Simulation summary

Within DFT-PBEsol, In substituting for Mg (site 2 of 3) in Mg3Cd3Se2Te4 (P3m1) (1 in 9) is found to have an energy of substitution of 1.98 eV.
The Pt$_{Al}$ defect (site 1 of 3) in ZrGa2-type TiAl$_2$ (1 out of 24) was studied in DFT-PBEsol, where its energy of substitution equals -1.41 eV.
Within MACE-MPA-0 (machine-learned potential), the B$_{N}$ defect (site 1 of 2) in Hf$_4$CN$_2$ (I-4m2, #119) (1 out of 10) is found to have an energy of substitution of 2.66 eV.
Within AM05, Sb substituting for W in MnWN2 (P63/mmc) (1 in 8) (remark: doubtful: it includes the strain energy of another functional's geometry) is found to have an energy of substitution of 5.84 eV.
Within SOGGA11, the Nb$_{Sn}$ defect in MgSnN$_2$ (Pna2$_1$, #33) (1 out of 8) is found to have an energy of substitution of -2.22 eV.
Within WC, the Si$_{Al}$ defect in Ga$_3$AlPAs$_3$ (Pmm2, #25) (1 out of 4) (remark: doubtful: it includes the strain energy of another functional's geometry) is found to have an energy of substitution of 1.74 eV.
Within DFT-PBEsol, the As$_{S}$ defect (next to 2 Hg, 1 Mg and 1 Zn) in Mg$_2$Hg$_2$ZnS$_5$ (Cm, #8) (1 out of 15) is found to have an energy of substitution of 2.17 eV.
The Pt$_{Ag}$ defect (site 1 of 3) in Ag$_5$In$_3$ (Cmmm, #65) (1 out of 20) was studied in GAM (remark: doubtful), where its energy of substitution equals -0.41 eV.
Within r2SCAN+rVV10, the Pd$_{Pt}$ defect (site 1 of 3) in La$_2$Pt$_4$Al$_3$Si (P-4m2, #115) (1 out of 16) is found to have an energy of substitution of 0.50 eV.
The N$_{C}$ defect (next to 3 Si and 1 Ti) in NbTi$_2$SiC$_4$ (P3m1, #156) (1 out of 16) was studied in MACE-MPA-0 (machine-learned potential), where its energy of substitution equals -2.00 eV.
The Mn$_{Mg}$ defect (13-fold site) in Mg$_3$RhAg$_2$ (P4/mmm, #123) (1 out of 12) was studied in PET-OMat-S (machine-learned potential), where its energy of substitution equals 0.80 eV.
Within DFT (LDA), the Pb$_{Al}$ defect (site 1 of 2) in In$_2$GaAl$_3$Sb$_6$ (P1, #1) (1 out of 9) (remark: doubtful: it includes the strain energy of another functional's geometry) is found to have an energy of substitution of 1.14 eV.